Calculated properties

Formula	Symmetry	Case	Method	Remark	WF [eV]
intermetallic Pd3Ag4	Immm	(100) surface plane, t_film = 4.2 Å	WC	-	4.35
gadolinium platinum silicide (GdPtSi)	I41md	(110) surface plane, t_film = 4.3 Å	PBEsol+SOC	-	3.51
CoV	-	(110) film, about 10 Å thick	r²SCAN	-	4.68
intermetallic CoPt2Ni	Pmm2	(110) surface plane, t_film = 6.5 Å	r²SCAN	-	5.16
thorium monoantimonide	-	thin film exposing the (110) face, ca. 11 Å thick, outermost thorium exchanged for lanthanum	GGA-PBEsol	-	3.72
platinum vanadium sulfide (PtV2S6)	C2/m	atomically thin sheet, 2-layer	HSE06+D3(BJ)	doubtful	5.63
intermetallic Hf5Zn	Cmmm	(010) surface plane, t_film = 19.4 Å	r²SCAN+SOC	-	3.88
intermetallic IrRh2Pt	R-3m	(11-20) surface plane, t_film = 5.4 Å	HSE	-	5.11
titanium molybdenum silicide (Ti2Mo3Si4)	P21/c	(100) surface plane, t_film = 12.3 Å	mBEEF	-	4.82
intermetallic TaNb5Ru6	Immm	(001) surface plane, t_film = 12.6 Å	BEEF-vdW	-	4.62
Pd7Ag6	R-3m	(10-11) surface, 4.4 Å film	GGA-PBEsol	-	4.75
intermetallic SrAu2AgZn2	P-3m1	(11-20) surface plane, t_film = 6.7 Å	GGA-PBEsol	-	3.79